formula; space group; case; method; remark; result; experimental value
MgCoZn; Imma; -; DFT (r2SCAN); -; atomic volume 14.4 Å³ per atom; -
monoclinic Sc₄Ni₂In₅; No. 10; -; DFT (r2SCAN); -; net magnetic moment μ 0.00 μ_B/atom; -
tetragonal dihafnium silicide; No. 140; -; DFT (r2SCAN); -; enthalpy of formation -0.79 eV atom⁻¹; formation enthalpy -190 kJ/mol (298 K)
Zr4Cu3; I4/mmm; (107) surface; DFT (r2SCAN); -; surface energy γ 1.69 J/m^2; -
monoclinic CuMo₂O₇; No. 13; -; r2SCAN+U; -; "frequency of the highest optical mode at q = 0 neglecting LO–TO splitting 1002 cm⁻¹; fraction of the total IR intensity in the strongest line 27 %; IR intensity of the strongest mode 2524 km/mol per formula unit; total integrated infrared absorption intensity per unit volume 61.59 km/mol per Å³; position of the strongest IR band 716 cm⁻¹"; -
Ti2AlC MAX phase; P63/mmc; -; DFT-PBEsol; -; enthalpy of formation -0.75 eV atom⁻¹; -
CdInPS; R3m; -; DFT (r2SCAN); -; "lattice thermal conductivity along the a axis at room temperature from the Boltzmann transport equation with r2SCAN 18.90 W/(m·K); κ_ph(300 K) parallel to b from the Peierls–Boltzmann equation at the r²SCAN level 18.90 W/(m·K); κ_L along c at room temperature (r2SCAN-BTE) 17.74 W/(m·K); phonon MFP at 50% of cumulative κ_L at room temperature from the Boltzmann transport equation with r2SCAN 222.1 nm; direction-averaged phonon thermal conductivity of the isotopically pure crystal at room temperature from the Boltzmann transport equation with r2SCAN 19.13 W/(m·K); Γ_4ph/Γ_total of heat-carrying phonons at room temperature (r2SCAN, BTE) 23.0 %"; -
rhombohedral Hf₄C₃; No. 166; -; HSE06, intrinsic part, bands filled at 300 K; -; "intrinsic spin Hall conductivity calculated with HSE06 -281 ħ/e S/cm; SHC for spin along the spin-current direction (HSE06) 24 ħ/e S/cm"; -
wurtz-stannite Ag₂CdGeS₄; -; temperature: 300; DFT (r2SCAN); -; κ_L along c at room temperature (r2SCAN-BTE) 0.77 W/(m·K); -
tetragonal Na₃CuO₂; No. 136; -; DFT (r2SCAN); -; net magnetic moment μ 0.00 μ_B/atom; -
rhombohedral Ag₆Cd; No. 148; (213̄0) surface plane; DFT (r2SCAN); -; surface energy γ 0.93 J/m^2; -
SrIn2O4; Pnma; -; DFT (r2SCAN); -; "high-frequency dielectric constant ε_∞ 4.18; lowest optical phonon frequency at Γ 71 cm⁻¹; wavenumber of the highest vibrational mode at the Brillouin zone center with TO–LO splitting 607 cm⁻¹"; -
rhombohedral V₇Zn; No. 166; -; DFT (r2SCAN); the magnetic order is undecided; "maximum local magnetic moment 0.55 μB; net magnetization 0.05 T; magnitude of the spin polarisation P at the Fermi energy 1 %"; -
hexagonal Ti₅Sn₃; No. 193; (112̄2) surface plane; DFT (r2SCAN); -; WF 4.04 eV; -
monoclinic copper metagermanate; No. 14; -; r2SCAN+U; -; bulk modulus B 181 GPa; CuGeO3 (orthorhombic, Pmma): bulk modulus 39.5 GPa (hydrostatic pressure medium, high-pressure X-ray diffraction)
tetragonal Y₅AuTe₄; No. 87; temperature: 300, mass of: Au, mass: 127.6; Boltzmann equation in r2SCAN+rVV10, with Au's mass set to 127.6; -; "mean relative phonon linewidth at room temperature (BTE, r2SCAN, one element's mass changed) 0.83 %; wave-like tunneling fraction of the lattice thermal conductivity at room temperature from the Boltzmann transport equation in r2SCAN with the mass of one element altered 2.25 %; four-phonon contribution to the total scattering rate of heat-carrying phonons at room temperature with one element's mass modified (BTE, r2SCAN) 11.2 %; mean free path above which phonons carry half of the heat at room temperature (Boltzmann transport equation, r²SCAN, altered mass for one element) 29.1 nm"; -